Compound & Space group & System & Functional & Remark & Result \\
\hline
KV₄O₉ & Pc, no. 7 & - & r2SCAN+U & - & mean atomic volume 14.2 Å³/atom \\
LiBiS2 & Fd-3m & - & HSEsol & without LO-TO splitting & highest-frequency Γ mode without LO–TO splitting 269 cm-1 \\
Ca₂MgPd₃ (0001) & R-3m, no. 166 & - & r2SCAN & - & E_surf 1.08 J/m2 \\
Mg5SiSb & P4/mmm & - & r2SCAN & - & incompressibility 47 GPa \\
Tl₂Mo₄O₁₃ & P6₃, no. 173 & - & r2SCAN+U & - & shear modulus G 15 GPa; Young's modulus 39 GPa \\
Al₃Ti₄Ta₂NbO₂₀ & Cm, no. 8 & - & r2SCAN & - & E_f -3.20 eV atom⁻¹ \\
CoCrO₃ (01-15) & R-3, no. 148 & - & r2SCAN & - & E_surf 1.93 J/m2 \\
Cu5HgSn2Te4Se4 & P2 & - & r2SCAN & - & density ρ 6.29 g/cc; formation energy with respect to competing phases 21 meV per atom; cohesive energy per atom 3.10 eV atom⁻¹; DOS at the Fermi level 0.33 per eV per atom \\
Mg₂Cd₂SeS₃ & R3m, no. 160 & temperature: 300 & Boltzmann equation in r2SCAN & - & direction-averaged lattice contribution to the thermal conductivity at room temperature from Boltzmann transport theory at the r2SCAN level 6.72 W m-1 K-1; lattice thermal conductivity along the least conductive direction at room temperature (r2SCAN) 3.66 W m-1 K-1; lattice thermal conductivity anisotropy κ_max/κ_min at room temperature (r2SCAN) 2.3; r2SCAN average phonon linewidth-to-frequency ratio at room temperature 1.4 %; relative coherence contribution to the lattice thermal conductivity at room temperature (BTE, r2SCAN) 2.62 % \\
AgAl₅ & P6₃/mmc, no. 194 & - & r2SCAN & - & E_p,mid/E_p,max of the three principal plasma energies 1; solar absorption efficiency of a flat surface 13 %; daylight transmittance at a film thickness of 10 nm 9 %; plasmonic quality factor −ε_1/ε_2 at 633 nm 1.54; reflectivity R(λ = 633 nm) 86 %; 633 nm reflectivity contrast between light polarizations 4 points \\
AgTe₃ (11-26) & R-3m, no. 166 & - & r2SCAN+rVV10 & - & vacuum work function 4.85 eV \\
MgNb2O6 & Pbcn & - & harmonic phonons in HSE06 (as a correction to r2SCAN's) & - & per-axis RMS thermal displacement of Mg atoms at 298 K from HSE06 0.078 Å; HSE06 Mg-projected mean phonon frequency 290 cm-1 \\
AlV₇O₁₆ & C2/c, no. 15 & - & r2SCAN+U & the magnetic order is undecided & magnetization M 0.00 μ_B/atom \\
ScSbTe₂I₂ (001) & C2/m, no. 12 & - & r2SCAN+D4 & - & ionization energy 5.59 eV \\
KC₆ & P6/mmm, no. 191 & - & r2SCAN & - & incompressibility 116 GPa \\
BaSn₇S₈ & R3, no. 146 & - & r2SCAN+rVV10 & - & magnetization M 0.00 μ_B/atom \\
Y4SbTe3 & Pm-3m & - & r2SCAN, from the Fermi surface & - & ⟨ħω_p⟩ 4.93 eV \\
Zn₄P₂Te & Fd-3m, no. 227 & - & r2SCAN+rVV10 & - & mean atomic volume 20.7 Å³/atom \\
La₂MgNS₂ & P-3m1, no. 164 & - & r2SCAN+rVV10 & - & incompressibility 95 GPa \\
Fe₃PdAs₈ & P2/m, no. 10 & - & r2SCAN & - & density ρ 7.50 g/cc; formation energy with respect to competing phases 8 meV per atom; cohesive energy per atom 3.60 eV atom⁻¹; DOS at the Fermi level 0.22 per eV per atom \\
Zr₃TaN₄ (310) & Pm-3m, no. 221 & - & r2SCAN & - & E_surf 1.94 J/m2 \\
ZnInPS & R3m, no. 160 & - & Boltzmann equation in r2SCAN & - & relative coherence contribution to the lattice thermal conductivity at room temperature (BTE, r2SCAN) 0.54 %; lattice thermal conductivity anisotropy ratio κ_max/κ_min at room temperature (BTE, r2SCAN) 1.22; lattice contribution to the thermal conductivity along the least conducting axis at room temperature, calculated by solving the BTE with the r²SCAN functional 12.39 W m-1 K-1; mean relative phonon linewidth at room temperature (BTE, r2SCAN) 2.01 %; direction-averaged lattice contribution to the thermal conductivity at room temperature from Boltzmann transport theory at the r2SCAN level 13.32 W m-1 K-1; average lattice thermal conductivity at room temperature for a grain size of 20 nm (r2SCAN) 2.61 W m-1 K-1 \\
ZnGa2GeN4 & Pmn21 & temperature: 300, grain: 20 & Boltzmann equation in PET-MAD, on a structure that the potential relaxed and DFT didn't & - & mean LTC in 20 nm grains at room temperature from Boltzmann transport calculations using a machine-learned force field 10.13 W m-1 K-1 \\
VIrGe & F-43m & - & r2SCAN with the gap of HSE06, with independent particles & - & imaginary refractive index k of the film at 365 nm 2.19; Re(ñ) of the film at 365 nm 2.70 \\
Na₂LiTaNb₂O₆ & Cmcm, no. 63 & - & HSE06 & - & calculated direct gap E_g^dir 2.41 eV \\
La3YO6 & R-3 & - & r2SCAN & - & mean atomic volume 17.5 Å³/atom \\
Ag₂CdGeS₄ & I-42m, no. 121 & temperature: 300 & Boltzmann equation in r2SCAN & - & direction-averaged lattice contribution to the thermal conductivity at room temperature from Boltzmann transport theory at the r2SCAN level 0.60 W m-1 K-1; lattice contribution to the thermal conductivity along the least conducting axis at room temperature, calculated by solving the BTE with the r²SCAN functional 0.47 W m-1 K-1; lattice thermal conductivity anisotropy ratio κ_max/κ_min at room temperature (BTE, r2SCAN) 1.42; mean relative phonon linewidth at room temperature (BTE, r2SCAN) 5.71 %; relative coherence contribution to the lattice thermal conductivity at room temperature (BTE, r2SCAN) 24.11 % \\
MnTi₂GeO₆ & R3, no. 146 & - & r2SCAN+U & - & incompressibility 111 GPa \\
Co₃RuBe₁₆Al₃Si & R3m, no. 160 & - & Meep, on r2SCAN with the gap of HSE06 & - & wire-grid PER at 365 nm 60.5 dB; WGP transmittance at 365 nm 58 % \\
Li₈InGa₇Te₁₆ & P-4, no. 81 & - & r2SCAN+rVV10 & - & E_f -0.72 eV atom⁻¹ \\
Zn₂Be₁₁S₁₂ & C2, no. 5 & - & HSE06 & - & calculated energy gap 2.42 eV \\
Li₅Sc₄NbRh₄CdSn₅ & Cm, no. 8 & - & r2SCANh & - & calculated energy gap 0.91 eV \\